Calculated properties

According to r²SCAN with HSE06's shift, amorphous Ge13Sb51S36 (remark: a learned potential made the glass; this method failed a lab check: Tauc gap, between like materials) has a calculated optical band gap Eg from the Tauc plot of 0.437 eV.